Computed values

* Zn$_{6}$S$_{5}$Te (space group Cm, #8): Stillinger-Weber (force field) bulk modulus 89 GPa